DFT results

W_In with added H near the a-Al2O3/a-In3GaZn2O8 interface, a-In3GaZn2O8 side of interface 1, d = 6.5 Å by r²SCAN (remark: one site in one model; shallow levels aren't counted) -> equilibrium charge state over the entire bandgap of amorphous In3GaZn2O8 4 e
amorphous TiO2 with 4.1×10¹⁴ OH/cm², reaction O-H* + Mo(NtBu)2(NMe2)2 → O-Mo(NtBu)(NHtBu)(NMe2)2* (Mo(NtBu)2(NMe2)2 = bis(tert-butylimido)bis(dimethylamido)molybdenum), A = 1.46 nm² per cell by r2SCAN+rVV10 (remark: one patch of a glass that a learned potential made) -> H–N separation at the saddle point for the bond that forms 1.35 Å, Mo–O separation at the saddle point for the bond that forms 2.24 Å, dTS(O–H) of the bond cleaved in the reaction 1.16 Å, lower bound on the imaginary frequency of the transition state 964 1/cm
amorphous Al2O3 with 7.2×10¹⁴ OH/cm², reaction EtI → I* + C2H5* (EtI = iodoethane), A = 1.11 nm² per cell by optB88-vdW//r2SCAN+rVV10 (remark: not checked against measurements; one patch of a glass that a learned potential made; other bonds change too; the slab has a lower form) -> E(adsorbed products) − E(separated reactants), with the surface annealed -0.22 eV
aqueous conversion of [MoO2(C6H5O7)(OH)]²⁻ (distorted octahedral, singlet, ligand bound by 1 alcohol O and 2 carboxyl O, protonated at carboxyl O) to [MoO2(C6H5O7)(OH)(H2O)]²⁻ (octahedral, singlet, ligand bound by 1 alcohol O and 1 carboxyl O, protonated at carboxyl O), balanced by liquid water; ligand, in any protonation state: citrate by r2SCAN-D4/SMD//B3LYP-D4 with no outer waters (remark: not checked against measurements) -> ΔG° at 25 °C 32.6 kJ/mol
freestanding (112)-oriented tetragonal ZrO2 (P42/nmc) thin film with a thickness of 8 cation layers, O exchanged for NH on both surfaces at 1 per 37 Å² each, indexed to lattice parameters 3.6, 3.6 and 5.2 Å by r2SCAN+rVV10 (remark: not checked against measurements; it may have no barrier to the lower form; only metastable) -> surface stress σs parallel to the 5.08 Å side of the cell (+ tensile, − compressive) -2.17 N/m, surface stress perpendicular to the 5.08 Å cell edge (tensile positive) 7.01 N/m, absolute in-plane shear surface stress parallel to the 5.08 Å cell edge 0.04 N/m
lithium- and indium-codoped wurtzite ZnO, with 8.33% and 8.33% of cation sites occupied, respectively, cell and ions relaxed to zero stress, single Zn40Li4In4O48 SQS cell by r²SCAN (remark: not checked against measurements) -> kt² 8.9 %
adsorbate-free W(110), Hf atom (in C10H10Hf; bonded to 8 C, and to 4 W of the surface) of reacted HfCp2Me2 (split into C10H10Hf (on W) and 2 × CH3 (on W)), surface coverage 0.88 nm⁻² by PBEsol ΔSCF on r2SCAN+rVV10 geometries (remark: not checked against measurements; other products may be lower; less sure for a transition metal in a compound) -> core-level Hf 4f7/2 binding-energy shift (relative to Hf bonded to 12 C in gaseous HfCp2Me2, after adding the adsorbate-free surface's work function) -1.20 eV
gaseous AgCl by ωB97M-V//PBE0-D3(BJ) -> spin multiplicity of the ground state 1